First-principles data

Calculations on Ge–H bond cleavage by F⁻ in the germanium cluster model GeH(GeH<sub>3</sub>)<sub>2</sub>–H in aqueous solution (1 further explicit water, etchant at 1 mol/L, direct path with no adduct) with ωB97M-V/SMD//B3LYP-D4 (remark: this method missed its lab check; with so few waters the separated reactants lie too high, so the etchant seems too reactive; ωB97M-V's barriers for Ge and SiGe are far above those from measured etch rates) yield a gas-phase electronic part of the Gibbs energy barrier at 25 °C of 56.9 kJ/mol, a continuum solvation part of the Gibbs energy barrier at 25 °C of 58.4 kJ/mol, a zero-point part of the Gibbs energy barrier at 25 °C of -3.2 kJ/mol, a thermal enthalpy part of the Gibbs energy barrier at 25 °C of 3.9 kJ/mol and an entropic (-TΔS) part of the Gibbs energy barrier at 25 °C of 33.4 kJ/mol. Calculations on the Si–C bond-breaking reaction between H2O and the organosilicate low-k model compound Si(CH<sub>3</sub>)<sub>2</sub>(OH)-CH<sub>3</sub> in the aqueous phase (3 further explicit waters, in pure water, dissociative path) with ωB97M-V/SMD//B3LYP-D4 (remark: this method missed its lab check) yield a gas-phase electronic part of the Gibbs energy barrier at 25 °C of 165.4 kJ/mol, a continuum solvation part of the Gibbs energy barrier at 25 °C of -2.3 kJ/mol, a zero-point part of the Gibbs energy barrier at 25 °C of -3.0 kJ/mol, a thermal enthalpy part of the Gibbs energy barrier at 25 °C of -2.8 kJ/mol and an entropic (-TΔS) part of the Gibbs energy barrier at 25 °C of 48.4 kJ/mol. Calculations on Ge–Te bond cleavage in GeH<sub>2</sub>(OH)-TeGeH<sub>3</sub> (a cluster model of GeTe) by HBr in aqueous solution (extra explicit H2O: 3, etchant: 1 mol/L, preassociated, pathway: direct, no adduct) with ωB97M-V/SMD//B3LYP-D4 (remark: this method missed its lab check; the vibrations don't confirm a saddle) yield a gas-phase electronic part of the Gibbs energy barrier at 25 °C of -47.7 kJ/mol, a continuum solvation part of the Gibbs energy barrier at 25 °C of 51.0 kJ/mol, a zero-point part of the Gibbs energy barrier at 25 °C of 6.2 kJ/mol, a thermal enthalpy part of the Gibbs energy barrier at 25 °C of 2.1 kJ/mol and an entropic (-TΔS) part of the Gibbs energy barrier at 25 °C of 50.6 kJ/mol. Calculations on the aqueous cleavage of the Ge-O bond of GeH2(SiH3)-OH (a cluster model of SiGe) by HF with H3O⁺ (3 further explicit waters, etchant at 1 mol/L, its parts already together, associative path) with ωB97M-V/SMD//B3LYP-D4 (remark: this method missed its lab check; rough, as its top isn't a saddle) yield a gas-phase electronic part of the Gibbs energy barrier at 25 °C of -43.8 kJ/mol, a continuum solvation part of the Gibbs energy barrier at 25 °C of 15.6 kJ/mol, a zero-point part of the Gibbs energy barrier at 25 °C of 8.1 kJ/mol, a thermal enthalpy part of the Gibbs energy barrier at 25 °C of 3.7 kJ/mol and an entropic (-TΔS) part of the Gibbs energy barrier at 25 °C of 42.4 kJ/mol.